Formula & Case & Method & Remark & Result \\
\hline
pristine iridium (111) substrate & C atom (in C5H7O2; bonded to O and 2 C; one of 2 alike) of the adsorbed product of the step Cu(acac)2 → Cu(acac)* + acac*, surface coverage 0.98 nm⁻² & r2SCAN on r2SCAN+rVV10 geometries & the product may have lower forms & ground-state Bader charge of C 0.85 e; C Bader charge (core-hole state, incl. hole charge) -0.28 e; ΔN_Bader of the adsorbate (core-hole state minus ground state, overestimates charge transfer) 0.96; peak-to-peak variation of the initial-state carbon 1s shift among like atoms 0.05 eV \\
hydroxylated m-HfO₂(1̄11) with 2.3 terminal OH, 2.3 bridging OH and 2.3 H₂O per nm² & C atom (in C12H33HfN4; bonded to 3 H and N; C-N 1.46 Å; one of 3 alike) of reacted Hf(NEtMe)4 (turned into C12H33HfN4 (with H from the slab, on Hf and O)), surface coverage 0.76 nm⁻² & r2SCAN on r2SCAN+rVV10 geometries & other products may be lower & ground-state Bader charge of C 0.41 e; C Bader charge (core-hole state, incl. hole charge) -0.76 e; ΔN_Bader of the adsorbate (core-hole state minus ground state, overestimates charge transfer) 0.14; peak-to-peak variation of the initial-state carbon 1s shift among like atoms 0.23 eV \\
amorphous Al₂O₃ bearing 7.2 OH groups per square nanometer & C atom (bonded to O and 2 C; one of 2 alike) of intact adsorbed 2,2,6,6-tetramethyl-3,5-heptanedione (enol), surface coverage 0.45 nm⁻² & r2SCAN on r2SCAN+rVV10 geometries & one small patch, and a learned potential made the glass; the surface is metastable, as it has a lower form; less sure, as electrons probably drifted into a level that the hole pulls down & C Bader charge (core-hole state, incl. hole charge) -0.46 e; ΔN_Bader of the adsorbate (core-hole state minus ground state, overestimates charge transfer) 0.13 \\
pristine molybdenum (110) substrate & C atom (bonded to O and 2 C, and to Mo of the surface; one of 2 alike) of intact adsorbed 2,2,6,6-tetramethyl-3,5-heptanedione (enol), surface coverage 0.65 nm⁻² & r2SCAN on r2SCAN+rVV10 geometries & - & ground-state Bader charge of C 0.28 e; C Bader charge (core-hole state, incl. hole charge) -0.62 e; ΔN_Bader of the adsorbate (core-hole state minus ground state, overestimates charge transfer) 0.85; peak-to-peak variation of the initial-state carbon 1s shift among like atoms 0.17 eV \\
pristine ruthenium (0001) substrate & C atom (in C7H9; bonded to 3 H and C) of the adsorbed product of the step Ru(EtCp)2 → Ru(EtCp)* + EtCp*, surface coverage 0.99 nm⁻² & r2SCAN on r2SCAN+rVV10 geometries & the product may have lower forms & ground-state Bader charge of C 0.05 e; C Bader charge (core-hole state, incl. hole charge) -1.10 e; ΔN_Bader of the adsorbate (core-hole state minus ground state, overestimates charge transfer) 0.64 \\
β-Si₃N₄ (0001) facet functionalized with NH₂ at 6.0/nm² and NH at 6.0/nm² & C atom (in a molecule with no bond to the surface; bonded to 3 H and C; one of 8 alike) of intact adsorbed Hf(NEt2)4, surface coverage 0.67 nm⁻² & r2SCAN on r2SCAN+rVV10 geometries & - & ground-state Bader charge of C 0.03 e; C Bader charge (core-hole state, incl. hole charge) -1.09 e; ΔN_Bader of the adsorbate (core-hole state minus ground state, overestimates charge transfer) 0.05; peak-to-peak variation of the initial-state carbon 1s shift among like atoms 0.22 eV \\
SnO₂(110) (rutile), hydroxylated, with 4.7 terminal OH/nm² and 4.7 bridging OH/nm² & C atom (in C2H5Ga; bonded to 3 H and C) of the adsorbed product of the step O-H* + O-GaEt2* → (O)2GaEt* + C2H6 (earlier: GaEt3 binds at O-H and loses Et as C2H6), surface coverage 0.78 nm⁻² & r2SCAN on r2SCAN+rVV10 geometries & the product may have lower forms & ground-state Bader charge of C 0.05 e; C Bader charge (core-hole state, incl. hole charge) -1.07 e; ΔN_Bader of the adsorbate (core-hole state minus ground state, overestimates charge transfer) 0.14 \\
TiN(111), with a full layer of NH in the places of the next N & C atom (in C4H12NSi; bonded to 2 H, N and C; one of 2 alike) of the adsorbed product of the step N-H* + SiH2(NEt2)2 → N-SiH2(NEt2)* + HNEt2, coverage 1.08 per nm² & r2SCAN on r2SCAN+rVV10 geometries & an idealized termination; the product may have lower forms; the hole is probably overscreened in this small cell & C Bader charge (core-hole state, incl. hole charge) -0.76 e; ΔN_Bader of the adsorbate (core-hole state minus ground state, overestimates charge transfer) 0.49 \\
wurtzite ZnO(101̄0) face after fluorination to 11.9 F atoms per nm² & C atom (bonded to H, O and 2 C) of intact adsorbed iPrOH, surface coverage 0.75 nm⁻² & r2SCAN on r2SCAN+rVV10 geometries & the surface is metastable, as it has a lower form; a bond of the surface opens & ground-state Bader charge of C 0.48 e; C Bader charge (core-hole state, incl. hole charge) -0.58 e; ΔN_Bader of the adsorbate (core-hole state minus ground state, overestimates charge transfer) 0.12 \\
zinc-blende ZnS(110) with one H₂S per top-layer Zn, one third dissociated to SH + H & C atom (in C2H5Zn; bonded to 3 H and C) of the adsorbed product of the step S-H* + ZnEt2 → S-ZnEt* + C2H6, surface coverage 0.82 nm⁻² & r2SCAN on r2SCAN+rVV10 geometries & the surface is metastable, as it has a lower form; the product may have lower forms & ground-state Bader charge of C 0.00 e; C Bader charge (core-hole state, incl. hole charge) -1.05 e; ΔN_Bader of the adsorbate (core-hole state minus ground state, overestimates charge transfer) 0.16 \\
4H-SiC(0001) with each outermost Si capped by one OH & C atom (bonded to 3 H and C; one of 2 alike) of intact adsorbed AlMe2(OiPr), surface coverage 1.02 nm⁻² & r2SCAN on r2SCAN+rVV10 geometries & an idealized termination & ground-state Bader charge of C 0.05 e; C Bader charge (core-hole state, incl. hole charge) -1.12 e; ΔN_Bader of the adsorbate (core-hole state minus ground state, overestimates charge transfer) 0.07 \\
pristine rhodium (111) substrate & C atom (bonded to H and 2 C, and to Rh of the surface; one of 3 alike) of intact adsorbed Pt(MeCp)Me3, surface coverage 1.01 nm⁻² & r2SCAN on r2SCAN+rVV10 geometries & partly dissociated, with a bond stretched by over 18% & ground-state Bader charge of C -0.07 e; C Bader charge (core-hole state, incl. hole charge) -1.14 e; ΔN_Bader of the adsorbate (core-hole state minus ground state, overestimates charge transfer) 0.92; peak-to-peak variation of the initial-state carbon 1s shift among like atoms 0.26 eV \\